Computed values

rhombohedral PuBaBr6 [R-3]
functional: r2SCAN+rVV10
electron band mass: 15.00 mₑ

monoclinic NaKRbH3 [P21/m]
functional: r2SCAN
electron band mass: 0.61 mₑ

FrLi3S2 [C2/m]
functional: r2SCAN
electron band mass: 0.35 mₑ

monoclinic Ta3InO9 [P21/m]
functional: r2SCAN
electron band mass: 1.00 mₑ

CsRb2ZnH5 [I4/mcm]
functional: r2SCAN
electron band mass: 0.70 mₑ

orthorhombic MnAgRbSe2 [Cmme]
functional: r2SCAN+rVV10
electron band mass: 0.59 mₑ

orthorhombic Tb2TeS2 [Immm]
functional: r2SCAN+rVV10
electron band mass: 0.42 mₑ

monoclinic PdTlK2F6 [C2/m]
functional: r2SCAN
electron band mass: 2.30 mₑ

triclinic Sb2XeF14 [P-1]
functional: r2SCAN+rVV10
electron band mass: 13.00 mₑ

trigonal BiPbKCl6 [P-31c]
functional: r2SCAN+rVV10
electron band mass: 0.88 mₑ

monoclinic RhBrCl2 [C2/m]
functional: r2SCAN+rVV10
electron band mass: 1.80 mₑ

triclinic C14H26CdN2O12 [P-1]
functional: r2SCAN+rVV10
electron band mass: 5.70 mₑ

triclinic OsAg2BaCl8 [P-1]
functional: r2SCAN+rVV10
electron band mass: 13.00 mₑ

Ti4O7 [P1]
functional: r2SCAN+U
electron band mass: 5.00 mₑ

trigonal Mn4B2S6O25 [P-3]
functional: r2SCAN+U
electron band mass: 39.00 mₑ

C8H9NO3 [P-1]
functional: r2SCAN+rVV10
electron band mass: 4.90 mₑ